Computed values

SnS2 monolayer on a 1T-TaS2 electrode / r2SCAN+rVV10 / unrelaxed work of separation 0.243 J/m² / spacing 3.302 Å / work function of the contact 5.189 eV / change of vacuum level on adding the sheet 0.091 eV
Hg0.25Mg0.75S0.75Se0.25/GaAs, coherently strained to (110)-oriented GaAs / HSE06+SOC / hole barrier from the first layer into the second -1.534 eV / calculated first layer's gap 2.541 eV / calculated second layer's gap 1.304 eV
KNbO3(100) (Amm2)/RbHoO2(0001) (R-3m) interface / r2SCAN+rVV10 / work of separation 0.73 J/m² / shortest distance across 2.68 Å / interface dipole 1.50 eV
ScAs in contact with CdZnTe2(001) / r2SCAN with HSE06 band edges (remark: this method failed a lab check: a barrier's change between two contacts on one III–V crystal; this method failed a lab check: a barrier's change between two nitrides or other such compounds on Si or Ge) / electron barrier 0.42 eV / hole barrier 1.06 eV
a-Dy0.7Y0.3O1.5–GaN interface / dielectric-dependent PBE0 (remark: a learned potential made the glass; 4f levels left out) / calculated insulator gap 5.404 eV
MgO(100) (Fm-3m)/Sr3BiN(110) (Pm-3m) / r2SCAN+rVV10 with HSE06 band edges / valence offset (film less substrate) -4.50 eV / conduction offset (film less substrate) 1.47 eV
Ni3Mn in contact with a-HfSiO4 / DFT-r2SCAN (remark: a learned potential made the glass) / work function of the parted electrode 4.342 eV / unrelaxed work of separation 1.154 J/m²
a-Al0.9Sn0.1O0.94N0.4–GaN interface / r2SCAN with hybrid band edges (remark: a learned potential made the glass; this method failed a lab check: barrier for electrons) / electron barrier 0.675 eV